First-principles data

## ZrSiO4 (I41/amd), N on O's site next to Y on Zr's site, charge 0, spin 1, about Cs symmetry, nucleus: Y with 7 O at 2.20 to 2.38 Å and 1 N at 2.69 Å, part of the defect, 2.69 Å from the atom with the most spin
HSE06 results
remark: the isotropic part lacks core polarization
⁸⁹Y hyperfine A-tensor eigenvalue of smallest magnitude: -1.73 MHz
intermediate-magnitude principal value of the ⁸⁹Y hyperfine tensor: 1.79 MHz
largest-magnitude principal value of the ⁸⁹Y hyperfine tensor: 1.81 MHz

## HfZrO4 (#7), Y atom occupying a Hf lattice site, polar orthorhombic phase, Hf and Zr in alternate (001) planes, charge +1, spin 1, about C1 symmetry, nucleus: Y with 7 O at 2.15 to 2.40 Å, part of the defect, 4.63 Å from the atom with the most spin
HSE06 results
remark: a lower, rearranged state exists; the defect's images may have set the spin's place; the isotropic part lacks core polarization
⁸⁹Y hyperfine A-tensor eigenvalue of smallest magnitude: -0.24 MHz
intermediate-magnitude principal value of the ⁸⁹Y hyperfine tensor: -1.23 MHz
largest-magnitude principal value of the ⁸⁹Y hyperfine tensor: -2.27 MHz

## rutile TiO2 (#136), Y atom occupying a Ti lattice site, charge 0, spin 1/2, about C1 symmetry, nucleus: Y with 6 O at 2.15 to 2.20 Å, part of the defect, 3.52 Å from the atom with the most spin
HSE06 results
remark: the isotropic part lacks core polarization
⁸⁹Y hyperfine A-tensor eigenvalue of smallest magnitude: 0.15 MHz
intermediate-magnitude principal value of the ⁸⁹Y hyperfine tensor: 0.28 MHz
largest-magnitude principal value of the ⁸⁹Y hyperfine tensor: 0.38 MHz

## cubic Y2O3, Sb atom occupying an Y lattice site, charge -3, spin 1/2, on the Y site with 6 O at a mean 2.28 Å, about C2 symmetry, nucleus: Y with 6 O at 2.18 to 2.37 Å, 3.29 Å from the atom with the most spin, mean of 2 alike
HSE06 results
remark: this charge is never the stable one; the isotropic part lacks core polarization
⁸⁹Y hyperfine A-tensor eigenvalue of smallest magnitude: -4.90 MHz
intermediate-magnitude principal value of the ⁸⁹Y hyperfine tensor: -5.20 MHz
largest-magnitude principal value of the ⁸⁹Y hyperfine tensor: -7.21 MHz